DFT results

TiMoRu2 (Cmcm, No. 63) by PET-OMat-S (machine-learned potential) => G_Hill 84.36 GPa, Young's modulus E in the Hill approximation 225.8 GPa, Poisson's ratio (Voigt–Reuss–Hill average) 0.338, longitudinal sound velocity vl (polycrystalline) 5.959 km/s, polycrystalline shear wave velocity 2.946 km/s, elastic Debye temperature θD 401.2 K
ScInAl2N4 (R-3m, No. 166), 2.5 GPa by SOGGA => volume 10 Å³ per atom
Hf2SiC (P63/mmc), on the lattice of Hf2SiN by MS2 => near-Fermi-level density of states (DOS, window half-width ≈ 0.2 eV) 0.270 states/eV per atom
Ag2CuSn (Pmmm) by DFT (PBEsol) => mass density 9.823 g/cm3, mean nearest-neighbour (NN) spacing 2.835 Å, a 3.986 Å, length of lattice vector b 4.032 Å, c-axis length 4.186 Å, Sn-site bond length averaged over the 12 nearest neighbours 2.877 Å